Calculations on N(CH3)2 group transfer from adsorbed Al(N(CH3)2)F2 to the Al-terminated Al3Ti(110) surface leaving adsorbed AlF2 with harmonic transition-state theory on rev-vdW-DF2 (remark: this method missed its lab check on barriers) yield a log10 of the forward rate constant in s⁻¹ at 200 °C of 3.3, a log10 of the forward rate constant in s⁻¹ at 300 °C of 5.1, a log10 of the forward rate constant in s⁻¹ at 400 °C of 6.3, a log10 of the reverse rate constant in s⁻¹ at 300 °C, per site at unit coverages of 8.0 and a reactive sticking coefficient at 300 °C (log10) of 0.0. With harmonic transition-state theory on r2SCAN+rVV10//rev-vdW-DF2, we obtain for H loss from SiHF3* to give SiF3* and H* on Si-terminated C49-TiSi2(021) (a axis shortest, b axis longest) (remark: the same calculation in rev-vdW-DF2 missed its lab check on barriers; the saddle is mainly another motion than the bond's breaking) a log10 of the forward rate constant in s⁻¹ at 200 °C of 9.7, a log10 of the forward rate constant in s⁻¹ at 300 °C of 10.0, a log10 of the forward rate constant in s⁻¹ at 400 °C of 10.2, a log10 of the reverse rate constant in s⁻¹ at 300 °C, per site at unit coverages of 2.3 and a reactive sticking coefficient at 300 °C (log10) of -3.4.